Computed values

DFT-HSE06 gives N on O's site next to Sr on Hf's site in HfZrO4 (Pc) (polar orthorhombic phase, Hf and Zr in alternate (001) planes, charge 0, spin 1/2, on the O site with 2 Hf and 1 Zr at a mean 2.11 Å, about C1 symmetry, nucleus: Hf with 7 O at 2.03 to 2.37 Å, 3.0 Å from the atom with the most spin) (remark: the isotropic part lacks core polarization) an isotropic ¹⁷⁷Hf hyperfine coupling a of 10.1 MHz and an axial ¹⁷⁷Hf hyperfine coupling b (A∥ = a + 2b) of 1.59 MHz.